First-principles data

| formula | space group | case | method | electron effective mass [mₑ] |
|---|---|---|---|---|
| MoWN4 | No. 187 | (11-20) biaxial strain, ε∥ = +3%, ε⊥ = 0 | r²SCAN | 0.50 |
| C3H5N9 | No. 2 | P = 1.5 GPa | LDA | 1.98 |